Simulation summary

When the second TS in the aqueous Ge-Si bond-breaking reaction between HF and the Ge(SiH₃)(OH)₂-SiH₃ cluster model of SiGe (6 further explicit waters, etchant at 1 mol/L, associative path; at this point: Ge-Si breaks) is calculated with B3LYP-D4/C-PCM, the Ge–Si_LG distance (LG: leaving group) is 3.686 Å and the imaginary-mode frequency νi (magnitude) is 40 1/cm. We ran B3LYP-D4/C-PCM on TS2 for Ge–Si bond cleavage in GeH₂(SiH₃)-SiH₃ (SiGe cluster model) by aqueous OH⁻ (2 further explicit waters, etchant at 1 mol/L, direct path with no adduct; at this point: H transfer) and found that its Ge–Si_LG distance (LG: leaving group) is 4.119 Å and its imaginary-mode frequency νi (magnitude) is 1242 1/cm. When the first intermediate in the aqueous cleavage of the Ge-Si bond of Ge(OH)2-Si on an edge of a ten-atom cage cut from silicon and capped with H, as on a (100) face, with Si elsewhere (a cluster model of SiGe) by F⁻ (3 further explicit waters, etchant at 1 mol/L, associative path; at this point: adduct) is calculated with B3LYP-D4/C-PCM, the Ge–Si_LG distance (LG: leaving group) is 2.398 Å, the germanium–fluorine distance in the new bond is 2.141 Å and the new bond–leaving group bond angle is 87 °.